* RuIr6Ni (P4/mmm), neutral Ir-on-Ni antisite, 32-atom cell: HSEsol density of states within about 0.4 eV of the Fermi energy 0.730 states/eV per atom
* Sr2Mg3Ag2 (C2/m), Al replacing Mg (next to 4 Ag and 2 Mg), 1 in 12: DFT (PBEsol) density of states within about 0.4 eV of the Fermi energy 0.552 states/eV per atom
* Ba2SrBi2 (P-3m1): MACE-MPA-0 (machine-learned potential) cell volume per atom 46 A^3/atom
* Ti2NbAl9 (I4/mmm): hybrid DFT (HSE06) density of states within about 0.4 eV of the Fermi energy 0.270 states/eV per atom